Compound & Space group & Case & Functional & Result \\
\hline
NiFe2Mn(11-20) surface & R-3m, rhombohedral & 4.9 Å thick film & HISS & calculated E_gap 0.00 eV \\
TaZr2Ge2(1 0 0) surface & P4/mbm, tetragonal & 10.4 Å thick film & MS-PBEl & electron work function 3.66 eV \\
Ti6C2O & P42/mnm & - & DFT (PBEsol) & c33 405.6 GPa; c44 123.8 GPa; VRH Poisson's ratio 0.248; v_L (polycrystal) 8.615 km s⁻¹; v_t (polycrystal) 4.987 km s⁻¹; Θ_D (elastic) 710.1 K \\
Ag2CuAl9 & P-3 & neutral Cu-on-Ag antisite, 36-atom cell, from the pure elements & PET-OMat-S (machine-learned potential) & E_form -0.25 eV \\
AuRbS2O8 & P-1, triclinic & neutral interstitial Au, supercell of 36 atoms & DFT (PBEsol) & total magnetic moment per cell 1 Bohr magnetons; maximum local spin moment 0.437 Bohr magnetons \\
AlZnMg3(1 1 0) surface & C2/m, monoclinic & 4.2 Å thick film & HSE06 hybrid DFT & electron work function 3.37 eV \\
ScIrCoGa & F-43m & - & DFT (PBEsol) & density of states within about 0.2 eV of the Fermi energy 0.267 states/eV per atom; ⟨v_F⟩ 3.172 10⁵ m/s; polycrystalline shear modulus in the Voigt-Reuss-Hill approximation 87.23 GPa; Hill-averaged Young's modulus 226.7 GPa; c11 281.1 GPa; c12 142.0 GPa \\
Cd2HgTe3 & Cmc21 & (010) surface, 11.9 Å film & r2SCAN meta-GGA & calculated smallest direct gap 1.300 eV \\
AgMg3Ba4 & P4/mmm, tetragonal & Pb substituting for Mg (14-fold site), 1 of 12 replaced & DFT (PBEsol) & density of states within about 0.4 eV of the Fermi energy 0.902 states/eV per atom \\
Sc2BiSbO8 & Cmmm & (010) surface, 10.4 Å film & TM & conduction band minimum below the vacuum level 6.49 eV \\
Mg5Rh6Cu & Immm & (001) surface, 13.0 Å film & DFT (PBEsol) & electron work function 4.19 eV \\
CsCl-type ruthenium monosilicide & - & Sb substituting for Ru, 1 of 16 replaced & SCAN & substitutional energy 7.37 eV \\